Simulation summary

Task: estimate the r²SCAN result for SrRuIrSn2 (P4/nmm).
Answer: bulk modulus 108 GPa

Q: What does r²SCAN give for Sr$_{6}$Zn$_{5}$Ga (Cmmm)?
A: The bulk modulus is 29 GPa.

Q: What does r²SCAN+rVV10 give for Y$_{2}$ZnSb$_{4}$ (P$\bar{4}$m2)?
A: The bulk modulus is 66 GPa.

Q: What does r²SCAN give for Pd$_{8}$Ge$_{2}$As (C2/m)?
A: The bulk modulus is 161 GPa.